Simulation summary

r²SCAN predicts that Zr3Be4Se [P-6m2] has a density of 5.27 g/cm³, an energy above competing phases of -6 meV/atom, a cohesive energy of 4.91 eV/atom and a states at Fermi level of 0.29 per eV per atom.
r²SCAN predicts that CaYZn4 [Immm] has a density of 5.26 g/cm³, an energy above competing phases of 18 meV/atom, a cohesive energy of 2.38 eV/atom and a states at Fermi level of 0.48 per eV per atom.
GGA-PBEsol predicts that BePtS2 [P42/mmc] has a density of 6.86 g/cm³ and an energy above competing phases of 47 meV/atom.
When Na3NbO4 (cubic) is measured, the density is 3.83 g/cm³. r²SCAN gives Na3NbO4 [I-43m] a density of 3.89 g/cm³, an energy above competing phases of -102 meV/atom and a cohesive energy of 5.06 eV/atom.